- EuRu4P12 in Im-3: r2SCAN μ_Eu 6.65 μB